First-principles data

| Compound | Space group | System | Functional | Remark | Result |
|---|---|---|---|---|---|
| wurtzite GaN | P6$_3$mc, no. 186 | $\mathrm{As_{N}}$–$\mathrm{N_{i}}$ center, N↑ − N↓ equivalent to 1 μB at q = +2 and 0 μB at q = +1 | DFT-r2SCAN | it has rearranged away from the named sites; one charge is never the lowest (negative U); the pair isn't bound at some charges; this method missed its lab check | (+1/+2) double donor level above the valence band 0.67 eV; (+1/+2) double donor level below the conduction band 1.70 eV |
| diamond cubic Si | Fd-3m | Au on Si's site next to Ga on Si's site, net spin 2 μB at charge 0 and 1 μB at charge -1 | DD-r2SCAN | the spin is unsure | (-1/0) acceptor level above the valence band 0.67 eV; (-1/0) acceptor level below the conduction band 0.48 eV |
| monoclinic Ga$_2$O$_3$ | - | $\mathrm{Ca_{Ga}}$–$\mathrm{V_{Ga}}$ center, first Ga site 4-coordinate by O, mean 1.84 Å, second Ga site 4-coordinate by O, mean 1.84 Å, spin-only moments 4 μB (charge +2) and 3 μB (charge +1), charge +1 in a higher-lying local minimum | DD-r2SCAN | it has rearranged away from the named sites; one charge is never the lowest (negative U); the same atoms are lower as another defect; the spin is unsure | (+1/+2) double donor level above the valence band 1.58 eV; (+1/+2) double donor level below the conduction band 3.96 eV |
| Hf1 O4 Zr1 | Pc, no. 7 | $\mathrm{Al_{Zr}}$–$\mathrm{H_{i}}$ center, total magnetization (μB): 1 for q = -1, 0 for q = -2, metastable minimum for q = -1 | HISS | one charge is never the lowest (negative U); this method missed its lab check | (-2/-1) double acceptor level above the valence band 3.06 eV; (-2/-1) double acceptor level below the conduction band 3.43 eV |
| an extra Sn atom in amorphous SiBCN with 8% H | - | mean over cells' lowest sites | r2SCAN+rVV10 on r2SCAN geometries | not checked against measurements; the glass is a bond-switching model; the guest binds to a flaw of the glass in some cells; a charge between them is left out, as it didn't stay on the guest; inside a band | (+2/+4) transition level above the valence band -0.48 eV |
| MgO | Fm-3m | Al on Mg's site next to a vacancy of Mg, in its lowest form at each charge | HSEsol | not checked against measurements | (0/+1) donor level above the valence band 0.38 eV; pressure coefficient of ε(+1/0) − E$_V$ -4 meV/GPa; shift per unit pressure of the (+1/0) trap depth measured from the conduction band edge, E$_C$ − E$_T$ 67 meV/GPa |
| O3 Pb1 Zr1 | Pbam, no. 55 | $\mathrm{C_{i}}$ | G0W0@r2SCAN + r2SCAN relaxation energies | a lower state may be missing; the host's gap is unsure; a doubtful quasiparticle; not converged with the cell's size; not checked against measurements | (-2/+4) transition level above the valence band 2.67 eV |
| Al7 B1 N8 | #8 | Bi replacing Al, atomically ordered alloy, substitution at the 4b Wyckoff site, 4 neighbouring N atoms, average site–N distance 1.88 Å | r2SCAN with HSE06 band edges | spin-orbit coupling matters here, and is left out; the host's gap may be too narrow | (+1/+2) double donor level above the valence band 1.62 eV; (+1/+2) double donor level below the conduction band 3.47 eV; (0/+1) donor level above the valence band 2.12 eV; (0/+1) donor level below the conduction band 2.97 eV |
| BN | F-43m | S on N's site next to S on N's site, in its lowest form at each charge | DD-r2SCAN | the pair may not be bound; not checked against measurements | (0/+2) transition level above the valence band 5.71 eV; pressure coefficient of ε(+2/0) − E$_V$ 9 meV/GPa; shift per unit pressure of the (+2/0) trap depth measured from the conduction band edge, E$_C$ − E$_T$ -5 meV/GPa |
| rutile SnO$_2$ | P4$_2$/mnm, no. 136 | $\mathrm{Zn_{Sn}}$, N↑ − N↓ equivalent to 3 μB at q = +1 and 2 μB at q = 0 | DD-r2SCAN | the same atoms are lower as another defect | (0/+1) donor level above the valence band 1.18 eV; (0/+1) donor level below the conduction band 2.81 eV |
| ferroelectric LiTaO$_3$ | R3c, no. 161 | $\mathrm{Sc_{Ta}}$ | DFT-HSE06 | less sure for a partly filled d or f shell; the host's gap is unsure | (+1/+3) transition level above the valence band 1.14 eV; (+1/+3) transition level below the conduction band 4.28 eV |
| cubic La2O3 | Ia-3 | W on La's site, on the 24d site with 6 O neighbours at a mean 2.45 Å | DFT-HSE06 | spin-orbit coupling matters here, and is left out; less sure for a partly filled d or f shell; r2SCAN misplaces the host's 4f levels; the host's gap may be too narrow | (0/+1) donor level above the valence band 4.01 eV; (0/+1) donor level below the conduction band 0.93 eV; (-1/0) acceptor level above the valence band 4.39 eV; (-1/0) acceptor level below the conduction band 0.55 eV |
| cubic diamond (C) | - | $\mathrm{Zr_{C}}$, minimum-energy configuration at every charge state | DFT-r2SCAN | - | (-1/0) acceptor level above the valence band 4.21 eV; pressure coefficient of ε(0/-1) − E$_V$ 3 meV/GPa; shift per unit pressure of the (0/-1) trap depth measured from the conduction band edge, E$_C$ − E$_T$ 2 meV/GPa |
| Aurivillius-phase Ta₂Bi₂SrO₉ | Cmc2₁ | Bi-site Ir | G0W0@r2SCAN + r2SCAN relaxation energies | spin-orbit coupling matters here, and is left out; less sure for a partly filled d or f shell; an unsure finite-size correction; the carriers may be the host's own; a charge may not be stable; the host's gap is unsure; not converged with the cell's size; not checked against measurements | (+4/+6) transition level above the valence band 0.67 eV |
| Al1 Ga1 Sb2 | P-4m2, no. 115 | $\mathrm{Pb_{Ga}}$, alloy with ordered site occupancies | G0W0@r2SCAN + r2SCAN+rVV10 relaxation energies | not converged with the cell's size; spin-orbit coupling matters here, and is left out; not checked against measurements | (0/+1) donor level above the valence band 0.91 eV |
| alpha-quartz SiO2 | P3221 | interstitial B, net spin 1 μB at charge +2 and 0 μB at charge +1, in a metastable form at charge +2 | DFT-r2SCAN | one charge is never the lowest (negative U); this method missed its lab check | (+1/+2) double donor level above the valence band 0.47 eV; (+1/+2) double donor level below the conduction band 6.14 eV |